Simulation summary

According to DFT-PBEsol, Ti4CuBi2 in #140 has a bulk modulus B of 93 GPa.
According to PET-OMat-S (machine-learned potential), FeRu4CoAl6 in #38 (remark: not the ground state) has a bulk modulus B of 182 GPa.
According to DFT-PBEsol, Cu2RuPtZn in #5 has a bulk modulus B of 206 GPa.
At the DFT-PBEsol level, Ba4Mg5La in P4/mmm shows a bulk modulus B of 20 GPa.